When monoclinic Zr3Sc5Pb8 (Cm, #8) is calculated with optB86b-vdW (remark: doubtful: it includes the strain energy of another functional's geometry), the enthalpy of mixing ΔH_mix from the Pnma end members ScPb and ZrPb is -2.003 meV per atom.